First-principles data

We ran r²SCAN on one Cl atom captured by the W monovacancy in cubic NW [Pm-3m, no. 221] (Cl next to 3 W and 7 N, host N displaced off the lattice sites) and found that its nearest Cl–W separation is 2.32 Å, its nearest Cl–N separation is 2.75 Å, its distance from Cl to the nearest ideal N lattice site (vacant) is 0.29 Å and its Cl displacement from the center of the nearest W vacancy is 1.8 Å.